{"compound": "wurtzite CuI", "space_group": "P63mc, no. 186", "system": "Se_{I} defect, 1 in every 18 substituted", "method": "PET-OMat-S+D3(BJ) (machine-learned potential)", "substitution energy E_sub [eV]": 0.3}
{"compound": "Nb2O5", "space_group": "P21/m, no. 11", "system": "isolated sheet, 1-layer-thick film", "method": "PBE", "remark": "doubtful", "harmonic mean of the directional hole effective masses [m₀]": 1.573}